Calculated properties

crystal; system; functional; remark; S 2p3/2 core-level binding energy (CLBE, Fermi-level reference, aligned to one measured peak) [eV]
pristine C54 TiSi2(001); "S atom (in F3S; bonded to 3 F, and to Si of the surface) of reacted SF6 (split into F3S (on Si) and 3 × F (on Ti)), at a coverage of 0.64/nm²"; PBEsol ΔSCF on r²SCAN+rVV10 geometries; "its lab check passed, but had no case like this; the thin slab distorts; the surface is metastable, as it has a lower form; other products may be lower"; 166.38